Simulation summary

r2SCAN+U predicts that O6Si2V in C2/c has a density of 3.30 g/cm³ and an energy above competing phases of 64 meV/atom.
hybrid DFT (HSE06) gives strontium magnesium fluoride in Cmc2_1 a computed band gap of 9.12 eV.
DFT (r2SCAN) predicts that the (201) surface of Cu2AuSn in Pmmn has a surface energy of 0.72 J/m².
DFT (r2SCAN) predicts that Nb2O5Zr in R-3 has a density of 5.45 g/cm³, an energy above competing phases of 34 meV/atom and a cohesive energy of 7.08 eV/atom.
DFT (PBEsol) predicts that Ga2IrMn in I4/mmm has a computed band gap of 0.00 eV.
DFT (r2SCAN) gives C7Cr2Ti5 in P-1 a largest atomic moment of 1.65 μB, a magnetisation of 0.00 T, a size of the spin polarisation at Fermi level of 0.00 % and a lead of parallel spins over the best other order of -37 meV per magnetic atom.
HSE06 with spin-orbit coupling gives CdSb4Se4 in P-3m1 a band gap by HSE06 with spin-orbit coupling of 0.13 eV and an inversion energy by HSE06 (negative if inverted) of -0.38 eV.
r2SCAN+U gives CuCoScF7 in Cmc21 a density of 3.50 g/cm³ and an energy above competing phases of 105 meV/atom.